Task: estimate the r2SCAN meta-GGA result for hexagonal RaCu in P6$_3$/mmc.
Answer: cell volume per atom 38 Å^3/atom

Q: What does r2SCAN meta-GGA give for Bi6RuO12 in P-1?
A: The cell volume per atom is 15 Å^3/atom.

Task: estimate the r2SCAN meta-GGA result for TlLaIn4I4Br4 in I-4.
Answer: cell volume per atom 37 Å^3/atom

Q: What does r2SCAN+rVV10 give for CsDySb2Te5 in Pnma?
A: The cell volume per atom is 37 Å^3/atom.

Task: estimate the r2SCAN meta-GGA result for orthorhombic Mg$_4$ThS$_6$ in Cmcm.
Answer: cell volume per atom 19 Å^3/atom

Q: What does r2SCAN meta-GGA give for BiGaO3 in Pc?
A: The cell volume per atom is 13 Å^3/atom.

Task: estimate the GGA-PBEsol result for hexagonal Zr$_3$AlC$_3$ in P6$_3$/mmc.
Answer: cell volume per atom 14 Å^3/atom

Q: What does r2SCAN meta-GGA give for monoclinic ZnPbP$_8$ in P2$_1$/m?
A: The cell volume per atom is 21 Å^3/atom.

Task: estimate the r2SCAN meta-GGA result for trigonal BaAgCuGeTe$_4$ in P3$_1$.
Answer: cell volume per atom 33 Å^3/atom

Q: What does GGA-PBEsol give for tetragonal NbVN in P4/nmm?
A: The cell volume per atom is 11 Å^3/atom.

Task: estimate the r2SCAN meta-GGA result for trigonal Y$_2$Sc$_3$Se$_5$ in P3m1.
Answer: cell volume per atom 22 Å^3/atom

Task: estimate the r2SCAN meta-GGA result for rhombohedral PbPt$_4$Rh$_3$O$_8$ in R$\bar{3}$m.
Answer: cell volume per atom 13 Å^3/atom